BaSrCaLaTe<sub>4</sub> (P2/m) / PET-OMat-S (machine-learned potential) / bulk modulus K: 38 GPa
RuGe (Pnma) / r2SCAN / ρ: 9.795 g/cm³ / average nearest-neighbor distance ⟨d<sub>NN</sub>⟩: 2.495 Å / lattice parameter a: 5.929 Å / unit-cell edge length b: 3.074 Å / c-axis length: 6.463 Å / minimum Ru–neighbor distance d<sub>min</sub>: 2.495 Å
Hf<sub>3</sub>RuC<sub>2</sub>N<sub>2</sub> (R-3m), on the lattice of Hf3TaC2N2 / MS-B86bl (remark: doubtful: the average over energy may be far from the value at the Fermi level itself, and can even change the other way) / density of states N(E) averaged over approximately E<sub>F</sub> ± 0.2 eV: 0.376 states/eV per atom
MnAlGe (Pmmn), spins up-down-up-down / HSE06 / density of states N(E) averaged over approximately E<sub>F</sub> ± 0.4 eV: 0.329 states/eV per atom / maximum local spin moment: 3.397 μB [measured: MnAlGe (Cu2Sb type, P4/nmm): ordered moment 1.7 μB (for Mn, M(I) site)]